Calculated properties

DFT-r2SCAN gives TiGeSiO6 (P2) a smallest first-neighbour distance of oxygen of 1.613 Å and a d_max from O to its first coordination shell of 1.804 Å.

DFT-r2SCAN predicts that monoclinic ordered Si0.5Ge0.5O2 (P21/c) has a smallest first-neighbour distance of oxygen of 1.755 Å and a d_max from O to its first coordination shell of 1.888 Å.

DFT-PBEsol gives monoclinic LaPb2TaO6 (C2/m) a smallest first-neighbour distance of oxygen of 1.976 Å and a d_max from O to its first coordination shell of 2.016 Å.

DFT-PBEsol gives monoclinic CaTiSiO5 (C2/c) a smallest first-neighbour distance of oxygen of 1.650 Å and a d_max from O to its first coordination shell of 1.866 Å.

DFT-PBEsol gives MoWO6 (P4mm) (+3% uniaxial strain along [100]) (remark: doubtful) a smallest first-neighbour distance of oxygen of 1.704 Å.

DFT-PBEsol predicts that alpha-Sn2P2O7 has a smallest first-neighbour distance of oxygen of 1.520 Å and a d_max from O to its first coordination shell of 1.591 Å.

DFT-PBEsol predicts that monoclinic La2TaAsO8 (Cm) has a smallest first-neighbour distance of oxygen of 1.787 Å and a d_max from O to its first coordination shell of 1.980 Å.

DFT-PBE gives monoclinic Sc2TiSiO7 (Cm) a smallest first-neighbour distance of oxygen of 1.636 Å and a d_max from O to its first coordination shell of 2.120 Å.

DFT-PBE predicts that TiSi2O6 (C2) has a smallest first-neighbour distance of oxygen of 1.632 Å and a d_max from O to its first coordination shell of 1.817 Å.

DFT-PBEsol predicts that monoclinic Li4NbCu3O8 (C2/m) has a smallest first-neighbour distance of oxygen of 1.907 Å and a d_max from O to its first coordination shell of 2.163 Å.

PBE+D3(BJ) gives monoclinic CdSn5O6 (Cm) a smallest first-neighbour distance of oxygen of 2.152 Å and a d_max from O to its first coordination shell of 2.336 Å.

DFT-PBE predicts that trigonal LaLuO2S (P3m1) (+1.5% (0001) biaxial strain, out-of-plane dimension fixed) (remark: doubtful) has a smallest first-neighbour distance of oxygen of 1.965 Å.

DFT-PBEsol gives YScGa2O6 (P21/c) a smallest first-neighbour distance of oxygen of 1.835 Å and a d_max from O to its first coordination shell of 2.249 Å.

DFT-PBEsol gives monoclinic Na2CaSnO4 (C2/m) a smallest first-neighbour distance of oxygen of 2.069 Å and a d_max from O to its first coordination shell of 2.627 Å.

DFT-PBE gives orthorhombic ZrOHCl (Pmm2) (remark: doubtful) a smallest first-neighbour distance of oxygen of 0.991 Å and a d_max from O to its first coordination shell of 0.991 Å.

DFT-r2SCAN predicts that monoclinic RuIrO4 (P21/c) has a smallest first-neighbour distance of oxygen of 1.979 Å and a d_max from O to its first coordination shell of 2.008 Å.